First-principles data

At the ωB97M-V//ωB97X-D3(BJ) level, gaseous Mo(CNMe) (name: (methyl isocyanide)molybdenum) (remark: a ground state's spin is unsure) shows a spin-state splitting E<sub>el</sub>(septet) − E<sub>el</sub>(quintet) of 0.11 eV.